Q: What does TASK on r²SCAN geometries give for cadmium-doped Si$_{3}$Ge (P-4m2) containing 7.5×10²⁰ cm⁻³ of substitutional Cd_Si (2.08% of that sublattice) (long-range-ordered alloy, q = 0 dopant with periodic images, nearest neighbors 2 Si and 2 Ge, r2SCAN lattice of the undoped host, site point group mm2, no SOC) (remark: not checked against measurements; another form is close in energy, and other methods may prefer it; its carriers are neither clearly free nor bound; the valence band edge is ill-defined)?
A: The shift on doping of the fourth-lowest level into which the valence band edge splits is 0.383 eV and the spectral weight of the fourth-lowest level into which the valence band edge splits is 35 %.